Calculated properties

compound  symmetry  functional  remark  result
orthorhombic CaTiO₃(001)/cubic AlP(110)  -  r²SCAN+rVV10  -  work of separation 1.72 J/m^2; shortest interatomic distance across the interface 1.82 Å; dipole potential step across the interface -2.28 eV
Ca₂AsI  R3̄m  r²SCAN+rVV10  -  r2SCAN+rVV10 work of adhesion Wad with Ag(001) 0.31 J/m^2; interface energy with Ag(001) (r2SCAN+rVV10) 1.42 J/m^2; r2SCAN+rVV10 wetting ratio with Ag(001) 0.12
interface of Al₀.₈₇₅Ga₀.₁₂₅P₀.₈₁₂₅Sb₀.₁₈₇₅ with Al₀.₆₈₇₅Ga₀.₃₁₂₅As₀.₀₆₂₅P₀.₉₃₇₅, pseudomorphic on AlAs₀.₄₃₇₅P₀.₅₆₂₅(001)  -  HSE06+SOC  -  Ec(Al₀.₆₈₇₅Ga₀.₃₁₂₅As₀.₀₆₂₅P₀.₉₃₇₅) - Ec(Al₀.₈₇₅Ga₀.₁₂₅P₀.₈₁₂₅Sb₀.₁₈₇₅) 0.0238 eV; Ev(Al₀.₈₇₅Ga₀.₁₂₅P₀.₈₁₂₅Sb₀.₁₈₇₅) - Ev(Al₀.₆₈₇₅Ga₀.₃₁₂₅As₀.₀₆₂₅P₀.₉₃₇₅) 0.380 eV; calculated energy gap of Al₀.₈₇₅Ga₀.₁₂₅P₀.₈₁₂₅Sb₀.₁₈₇₅ 1.62 eV; calculated energy gap of Al₀.₆₈₇₅Ga₀.₃₁₂₅As₀.₀₆₂₅P₀.₉₃₇₅ 2.03 eV
body-centered cubic Li(110)/WC-type ZrTe(101̄0), fit 4  -  r²SCAN+rVV10  -  work of separation 1.23 J/m^2; shortest interatomic distance across the interface 2.63 Å; CPD -1.30 eV
Sn3Ru on amorphous ZrO2  -  r²SCAN with HSE06 band edges  a learned potential made the glass; doubtful  hole Schottky barrier 3.64 eV
interface of InₓGa₁₋ₓN (x = 0.0625) with AlₓGa₁₋ₓN (x = 0.3125), pseudomorphic on GaN(101̄0)  -  HSE06+SOC  -  Ec(Al₀.₃₁₂₅Ga₀.₆₈₇₅N) - Ec(In₀.₀₆₂₅Ga₀.₉₃₇₅N) 0.450 eV; calculated energy gap of In₀.₀₆₂₅Ga₀.₉₃₇₅N 2.99 eV; calculated energy gap of Al₀.₃₁₂₅Ga₀.₆₈₇₅N 3.69 eV
cubic SiC₂N₄(100) with a cubic KBr(100) overlayer  -  r²SCAN+rVV10 with HSE06 band edges  -  Ev(KBr) - Ev(SiC₂N₄) -0.231 eV; Ec(KBr) - Ec(SiC₂N₄) -0.278 eV
orthorhombic IrSi(011)/tetragonal BaMoO₄(101)  -  r²SCAN+rVV10  this method failed a lab check: work of separation  work of separation 0.829 J/m^2
monolayer ZrNCl on IrO2(110)  -  r²SCAN+rVV10 with HSE06 band edges  this method failed a lab check: a barrier's change between two contacts, against spectra  electron Schottky barrier 1.25 eV; hole Schottky barrier 1.63 eV
F-43m InSb(110) on Fm-3m Li2S(110)  -  r²SCAN+rVV10  -  work of separation 0.259 J/m^2; shortest interatomic distance across the interface 2.76 Å; dipole potential step across the interface 0.418 eV
rhombohedral CaCN₂(011̄2) with a monoclinic Pb₂O₃(102̄) overlayer  -  r²SCAN+rVV10 with HSE06 band edges  -  Ev(Pb₂O₃) - Ev(CaCN₂) -0.135 eV; Ec(Pb₂O₃) - Ec(CaCN₂) -3.00 eV
cubic Mg₂Si(111) covered by CaCu5-type YCo₅(0001)  -  r²SCAN+rVV10 with HSE06 band edges  this method failed a lab check: a barrier's change between two metals on one substrate  electron Schottky barrier 0.114 eV; hole Schottky barrier 0.424 eV